GdAl2Si2 (P-3m1), (11-20) surface, 6.3 Å film / PBEsol / net moment: 1.4 μB per atom
(11$\bar{2}$0)-oriented RuCoNi$_{2}$ surface (R$\bar{3}$m, No. 166), d$_{slab}$ = 6.3 Å / PBEsol / net moment: 0.8 μB per atom
Na$_{4}$LiRuO$_{4}$ (C2, No. 5) / PBEsol / net moment: 0.3 μB per atom
PtFeO2 (R-3m), (11-20) surface, 8.3 Å film / r²SCAN+rVV10 / net moment: 1.2 μB per atom